Crystal, Symmetry, Case, Theory, Remark, Result
Hf₂TaNbC₄, No. 123, -, PBEsol, -, mean density of states in a window of roughly ±0.2 eV centred on EF 0.286 states/eV per atom; shear modulus (VRH average) 216.9 GPa; Hill Young's modulus EH 521.0 GPa; elastic stiffness coefficient c11 564.6 GPa; elastic stiffness coefficient c12 191.9 GPa; elastic stiffness coefficient c13 109.6 GPa
CoPtCuAl3, P4mm, -, PBEsol, -, mean density of states in a window of roughly ±0.2 eV centred on EF 0.332 states/eV per atom; spin polarization P close to the Fermi level 5.11 %; maximum atom-resolved spin moment 0.527 μ_B
rhombohedral Sb, No. 166, +2% biaxial strain in the (0001) plane, PBE, doubtful, mean density of states in a window of roughly ±0.2 eV centred on EF 0.056 states/eV per atom
ZrTaC₂, No. 187, -, PBEsol, -, "mean density of states in a window of roughly ±0.2 eV centred on EF 0.513 states/eV per atom; average vF 4.378 10⁵ m/s; orientationally averaged unscreened plasma frequency 5.449 eV; ωp (basal plane) 5.010 eV; ħω_p,c 6.233 eV; direction-averaged ρλ 8.948 10⁻¹⁶ Ω m²"
Y₂Si, No. 166, -, PW91, -, mean density of states in a window of roughly ±0.2 eV centred on EF 1.141 states/eV per atom; average vF 2.409 10⁵ m/s
WNbMo₂, No. 225, -, PBEsol, doubtful, mean density of states in a window of roughly ±0.2 eV centred on EF 0.455 states/eV per atom; average vF 7.239 10⁵ m/s
B2 YZn, No. 221, +3% uniaxial strain along [001], PBE, -, "mean density of states in a window of roughly ±0.2 eV centred on EF 1.133 states/eV per atom; average vF 2.874 10⁵ m/s; orientationally averaged unscreened plasma frequency 4.076 eV; ωp (basal plane) 3.822 eV; ħω_p,c 4.542 eV; direction-averaged ρλ 11.16 10⁻¹⁶ Ω m²"
HfTa3C4, P4/mmm, on the lattice of HfZr3C4, r²SCAN, -, mean density of states in a window of roughly ±0.2 eV centred on EF 0.335 states/eV per atom